First-principles data

r²SCAN+rVV10 predicts that a Si atom (in I3Si; bonded to 3 I, and to O of the surface) of reacted SiI4 (split into I3Si (on O) and I (with no bond to the surface)) on amorphous Al₂O₃ with a surface OH density of 7.2 nm⁻² (0.90 nm⁻² coverage) (remark: one small patch, and a learned potential made the glass; the surface is metastable, as it has a lower form; other products may be lower) has a shortest Si–I bond length of 2.41 Å, a longest Si–I bond of 2.45 Å, a Si–O bond length to the surface of 1.68 Å and a z coordinate relative to the highest non-hydrogen atom of the slab without adsorbate of 0.9 Å.